When an In atom (bonded to 6 O at 2.09 to 2.28 Å) in a-In-Ga-O (cation ratio In:Ga = 1:1) (undefected host, quenched structure no. 4) is calculated with r2SCAN with semicore states (remark: such values missed their lab check, which had only other elements; a learned potential made the glass), the quadrupole coupling C_Q of ¹¹⁵In is 249 MHz.
We ran ωB97M-V//ωB97X-D3(BJ) on the gas-phase dissociation VEtCl3 → VEtCl2 + Cl (remark: not checked against measurements) and found that its bond dissociation energy at 0 K is 3.17 eV.
We ran optB88-vdW//rev-vdW-DF2 on HF adsorbed on CO-precovered Ru(0001) with 3.9 CO per nm² (periodic surface cell of 1.02 square nanometres) (remark: the same calculation in rev-vdW-DF2 missed its lab check on clean surfaces; it binds differently on the clean surface) and found that its change in adsorption energy from the clean surface (positive if weaker) is -0.18 eV.
When a surface O atom (bonded to 3 Ge; 3.7 Å below the surface's top heavy atom; one of 6 alike) of F-terminated rutile GeO2(110) (terminal F: 5.6 nm⁻², bridging F: 5.6 nm⁻²) is calculated with r2SCAN on r2SCAN+rVV10 geometries, the Bader charge of O (ground state) is -1.28 e and the Bader charge of O (with the core hole, counting its charge) is -0.79 e.
We ran transition-state theory on optB88-vdW//r2SCAN+rVV10 on (cyclopentadienyl)tris(dimethylamido)hafnium adsorbed on a full inhibitor layer of butylphosphonic acid (bound by BuPO3H2 + OH* → PC4H10O3* + H2O; 3.3 per nm²) on amorphous HfO2 with 6.7 OH per nm² (1.19 nm² cell) (remark: not checked against measurements; one patch of a glass that a learned potential made; with estimated vibrations) and found that its Arrhenius activation energy of molecular desorption (250 °C) is 1.03 eV, its log10 of the rate constant of molecular desorption in s⁻¹ (150 °C) is 6.9, its log10 of the rate constant of molecular desorption in s⁻¹ (250 °C) is 9.2 and its log10 of the rate constant of molecular desorption in s⁻¹ (350 °C) is 10.8.
We ran ωB97M-V/C-PCM//B3LYP-D4 with no outer waters on complex formation in water (C2H4O2 + [MoO4]²⁻ → [MoO3(C2H3O2)(OH)]²⁻) (ligand, in any protonation state: acetate) (remark: not checked against measurements, and ωB97M-V/SMD's mean absolute error on binding constants is 8.1 log units) and found that its log10 of the equilibrium constant at 25 °C is -0.5.
When atomic C adsorbed on Al/Ni-terminated NiAl(110) precovered with 4.3 CO per nm² (0.94 nm² cell) is calculated with RPBE//rev-vdW-DF2 (remark: the same calculation in rev-vdW-DF2 missed its lab check on clean surfaces), the formation energy (against CH4(g) and H2(g)) is 2.70 eV and the change in adsorption energy from the clean surface (positive if weaker) is 0.30 eV.
When F on O's site next to F on O's site in α-quartz SiO2 in P3221 (charge +1, spin 1/2, about C1 symmetry, nucleus: Si with 2 O at 1.58 Å and 2 F at 1.59 to 1.86 Å, 2.84 Å from the atom with the most spin) is calculated with hybrid DFT (HSE06) (remark: this charge is never the stable one; the isotropic part lacks core polarization), the principal ²⁹Si hyperfine value (smallest in size) is -124 MHz, the principal ²⁹Si hyperfine value (middle in size) is -125 MHz and the principal ²⁹Si hyperfine value (largest in size) is -167 MHz.